Simulation summary

hybrid DFT (HSE06) predicts that Y₃AlO₆ (101̄1) (R3̄) (a half-occupied layer of Y termination above O, from the bulk band edges) has an electron affinity χ of -0.52 eV.